Computed values

Task: estimate the r²SCAN result for ordered Ga₀.₂₅Al₀.₇₅N (space group Cm).
Answer: NLO coefficient d_powder 1.07 pm/V, maximum SHG coefficient d for parallel pump and harmonic polarizations 1.70 pm/V and Miller's rule coefficient Δ 0.025 pm/V